{"formula": "cyclo[C(C(C)(CH))CCC(CH3)(O)CHCH]* on Ru(10-11)", "xc": "rev-vdW-DF2", "shortest interfacial C–Ru bond, adsorbate C to surface Ru [angstrom]": 1.99, "shortest interfacial O–Ru bond, adsorbate O to surface Ru [angstrom]": 2.11, "largest C-C bond length inside the adsorbate [angstrom]": 1.54, "intra-adsorbate C–O bond length [angstrom]": 1.48}